r²SCAN run on (311)-oriented Cu8Mg4Ge4NTe15 surface (Cm) finished: surface energy = 0.38 J/m2
r²SCAN run on (20-23)-oriented DyAuGe surface (P63mc) finished: surface energy = 1.28 J/m2
r²SCAN run on (0001)-oriented CaNi2Zn3 surface (P6/mmm), no spin finished: surface energy = 1.39 J/m2
r²SCAN run on (110)-oriented RaZrO3 surface (Pm-3m) finished: surface energy = 1.36 J/m2
r2SCAN+rVV10 run on MgAuIn (P-62m), (11-21) surface finished: surface energy = 0.89 J/m2
r²SCAN run on (100)-oriented Y3Pt5Cu2 surface (P4/mbm) finished: surface energy = 1.41 J/m2
r2SCAN+rVV10 run on (110)-oriented Hg2TeS surface (Pna21) (remark: perhaps lowered by a distortion) finished: surface energy = 0.25 J/m2
r²SCAN run on (111)-oriented MgCu2-type ScAl2 surface finished: surface energy = 1.43 J/m2
r2SCAN+rVV10 run on (101)-oriented Ag2HgSnSeS3 surface (P1) finished: surface energy = 0.44 J/m2
r²SCAN run on (210)-oriented V6PdGa surface (Pm-3) finished: surface energy = 2.32 J/m2
LDA run on (20-21)-oriented Hf4GaAlC2 surface (P-6m2) finished: surface energy = 2.30 J/m2
r2SCAN+rVV10 run on (114)-oriented CsPb2I5 surface (I4/mcm) finished: surface energy = 0.27 J/m2
r²SCAN run on (114)-oriented LiRh3Zn4 surface (I4/mmm) finished: surface energy = 1.60 J/m2
r²SCAN run on (001)-oriented Ba2TiO4 surface (I4/mmm) finished: surface energy = 0.43 J/m2
r²SCAN run on NiAs-type CrSb (P63/mmc), (10-10) surface finished: surface energy = 1.11 J/m2
LDA run on (111)-oriented ScB4 surface (P4/mbm) finished: surface energy = 2.03 J/m2
r²SCAN run on (0001)-oriented Fe3Ge2 surface (R-3m) finished: surface energy = 1.40 J/m2
r²SCAN run on (10-17)-oriented Sr3Sc4O9 surface (R3) finished: surface energy = 1.21 J/m2
r2SCAN+rVV10 run on (10-4)-oriented Tl2TeO3 surface (P21/c) finished: surface energy = 0.28 J/m2
r2SCAN+U run on (001)-oriented ZnNi15Si8O32 surface (C2/m) finished: surface energy = 1.81 J/m2
r²SCAN run on (010)-oriented Mg16Ta7NbN24 surface (Pm) finished: surface energy = 1.33 J/m2
r²SCAN run on (10-17)-oriented Li3Mg5PbBi3 surface (R3m) finished: surface energy = 0.48 J/m2
r²SCAN run on (121)-oriented MgFeIr surface (Imma) finished: surface energy = 1.88 J/m2
r2SCAN+rVV10 run on (001)-oriented BaSrTi2O6 surface (P4/mmm) finished: surface energy = 1.33 J/m2
r²SCAN run on (101)-oriented AgSbTe surface (C2/m) finished: surface energy = 0.20 J/m2
r2SCAN+rVV10 run on (11-20)-oriented 10H-SiC surface (P3m1) finished: surface energy = 3.30 J/m2 [experiment: SiC (phase not stated): mean surface energy 2.8 J/m² (ceramic)]
r2SCAN+rVV10 run on Zr2Ag3 (P4/nmm), (105) surface finished: surface energy = 1.81 J/m2
r²SCAN run on (211)-oriented ScNbNi2Sn2 surface (I-42d), no spin (remark: may be polar) finished: surface energy = 2.15 J/m2
r²SCAN run on (02-1)-oriented Mg8Hg3ReS12 surface (P1) (remark: may be polar) finished: surface energy = 0.51 J/m2
r²SCAN run on (01-18)-oriented Dy4Cu3Ga surface (R-3m) finished: surface energy = 1.17 J/m2
r²SCAN run on Ca3Cu4 (Cmcm), (010) surface finished: surface energy = 0.67 J/m2
r2SCAN+rVV10 run on (11-26)-oriented Sb2AsTe surface (R-3m) finished: surface energy = 0.34 J/m2